Computed values

## monoclinic HfO2(001) on amorphous SiO2, Si atom (bonded to 4 O at 1.59 to 1.67 Å; 2.3 Å from the defect's centre; 0.9 Å into the amorphous SiO2 from the interface) at interstitial H (charge +1; 1.7 Å into the amorphous SiO2 from the interface) in a stack
HSE06 ΔSCF results
remark: atoms' shifts narrowly missed their lab check; one small model of the interface; the frozen core made Si's shifts 12% too large in test molecules
Si 2p core-electron binding energy shift (ΔCEBE), zeroed at the interior average of the amorphous SiO2 film without the defect: 0.35 eV